{"formula": "gas-phase dissociation AlHPh⁺ → AlPh + H⁺", "xc": "ωB97M-V//ωB97X-D3(BJ)", "remark": "not checked against measurements", "dissociation energy at 0 K [eV]": 8.96}